Computed values

formula & symmetry & theory & ion-clamped dielectric constant (r²SCAN) \\
\hline
HgO$_2$Rb$_2$ & I4/mmm, #139 & r2SCAN meta-GGA & 2.95 \\
defect chalcopyrite zinc thiogallate & I-4, #82 & r2SCAN meta-GGA & 5.57 \\
Ba3Lu4O9 & R3 & r2SCAN meta-GGA & 4.03 \\
BiS$_3$Sb & Pnma, #62 & r2SCAN meta-GGA & 11.60 \\
Ag$_2$CuNaTe$_2$ & C2/m, #12 & r2SCAN meta-GGA & 10.43 \\
lanthanum phosphate (LaPO$_4$) & P2$_1$/c, #14 & r2SCAN meta-GGA & 3.33 \\
CsCuLa$_2$Se$_4$ & Cmcm, #63 & r2SCAN meta-GGA & 6.22 \\
Al$_3$N$_4$Sc & Cm, #8 & r2SCAN meta-GGA & 4.81 \\
LiWO2(AsO4) & Pna21 & r2SCAN meta-GGA & 3.70 \\
BaN$_2$Th & R-3m, #166 & r2SCAN meta-GGA & 8.54 \\
BaCu$_2$GeS$_4$ & P3$_1$21, #152 & r2SCAN meta-GGA & 7.04 \\
O$_8$SiSn$_6$ & F-43m, #216 & r2SCAN meta-GGA & 5.02 \\
Y2GeO5 & C2/c & r2SCAN meta-GGA & 3.46 \\
kesterite Ag$_2$Se$_4$SiZn & - & r2SCAN meta-GGA & 7.05 \\
Na2BaSi2O6 & P21 & r2SCAN meta-GGA & 2.61 \\
Mg3Sb2 & Ia-3 & r2SCAN meta-GGA & 8.31 \\
InBF4 & Pnma & r2SCAN meta-GGA & 2.56 \\
AsO$_4$SrTl & P2$_1$2$_1$2$_1$, #19 & r2SCAN meta-GGA & 3.78 \\
calcium zinc oxysulfide (CaZnOS) & P6$_3$mc, #186 & r2SCAN meta-GGA & 4.44 \\
Ba$_6$In$_4$La$_2$O$_{15}$ & Cc, #9 & r2SCAN meta-GGA & 4.08 \\
Al$_2$S$_2$Se$_2$Zn & C2, #5 & r2SCAN meta-GGA & 5.18 \\
SrCu2O2 & I41/amd & r2SCAN meta-GGA & 5.56 \\
As$_4$Be$_2$GeSn & I-4, #82 & r2SCAN meta-GGA & 11.37 \\
inverse spinel magnesium gallate & Imma, #74 & r2SCAN meta-GGA & 3.58 \\